Calculated properties

r²SCAN+rVV10 gives Cu<sub>3</sub>Sr<sub>5</sub> (space group Fmmm) a density of electronic states g(E) within roughly 0.4 eV on either side of the Fermi level of 0.661 states/eV per atom.
PBEsol gives V<sub>3</sub>N<sub>2</sub> (space group R-3c) a density of electronic states g(E) within roughly 0.4 eV on either side of the Fermi level of 0.694 states/eV per atom.
N12 predicts that the neutral Ni vacancy (site 1 of 4) in Ni<sub>9</sub>Fe<sub>2</sub>Ta (space group P4/mmm) (calculated in a cell of 48 atoms) has a density of electronic states g(E) within roughly 0.4 eV on either side of the Fermi level of 0.896 states/eV per atom, a near-E<sub>F</sub> spin polarization of -50.01 %, a total magnetization of the cell of 36.2 μ_B and a maximum local spin moment of 2.879 μ_B.
PBEsol predicts that a (101)-oriented slab of GaPt<sub>3</sub> (slab thickness of about 9 Å) has a unit cell dimension a of 5.472 Å, a b of 5.522 Å, an avg. NN distance r<sub>NN</sub> of 2.575 Å and a z<sub>max</sub> − z<sub>min</sub> of the atomic positions of 6.963 Å.